Simulation summary

Within HSE06 ΔSCF, a Si atom (bonded to 4 C at 1.81 to 1.90 Å; bonded to the added C; 5.8 Å into the 4H-SiC from the interface at the Si face (0001) of 4H-SiC) at interstitial C (charge -2; 6.6 Å into the 4H-SiC from the interface at the Si face (0001) of 4H-SiC) in a stack of SiO2 on 4H-SiC(0001) and (000-1) (remark: atoms' shifts narrowly missed their lab check; one small model of the interface; the frozen core made Si's shifts 12% too large in test molecules) is found to have a Si 2p XPS peak shift toward higher binding energy relative to the mean line inside defect-free 4H-SiC of -1.11 eV.